First-principles data

Q: What does TASK give for N on O's site with added H near the interface of amorphous Al2O3 on β-Ga2O3(-201) (3.3 Å into the β-Ga2O3 from interface 1) (remark: one site in one model; one charge is only metastable; the passivant doesn't stay bonded at the defect; includes a wider rearrangement of the stack; an unsure charge correction; the same calculation in HSE06 missed its lab check)?
A: The E(+6/+5) − EV(β-Ga2O3) is -0.37 eV.

Q: What does TASK give for an oxygen vacancy (V_O) in the vicinity of the β-Ga2O3(-201)/amorphous SiO2 interface (3.0 Å into the β-Ga2O3 from interface 2, at a site bonded to 4 Ga) (remark: one site in one model; includes a wider rearrangement of the stack; not converged with the cell's size; the same calculation in HSE06 missed its lab check)?
A: The E(+2/0) − EV(β-Ga2O3) is 3.11 eV.